Simulation summary

Crystal & Space group & Case & experimental value & Theory & Remark & Result \\
\hline
LuAlTa$_{2}$N$_{4}$O$_{2}$ & Fmm2 & - & - & DFT-r2SCAN & doubtful: the gap is so narrow that the bands may be crossed or inverted & theoretical smallest valence-to-conduction band gap at the same k-point 0.060 eV \\
cubic In$_{2}$Ge$_{2}$O$_{7}$ & - & biaxially strained by -1.5% in the (111) plane & unstrained In2Ge2O7 (C2/m): band gap 4.43 eV & SCAN+rVV10 & - & theoretical smallest valence-to-conduction band gap at the same k-point 2.187 eV \\
Be$_{4}$ZnSe$_{5}$ & I$\bar{4}$m2 & - & - & DFT-HSE06 & - & theoretical smallest valence-to-conduction band gap at the same k-point 3.489 eV; orientationally averaged effective hole mass (harmonic average) 0.397 m₀ \\
MgCdSe$_{2}$ & Amm2 & (100)-plane biaxial strain: +1%, cell clamped out of plane & - & DD-r2SCANH & - & theoretical smallest valence-to-conduction band gap at the same k-point 2.859 eV; median energy of optical transitions 7.149 eV \\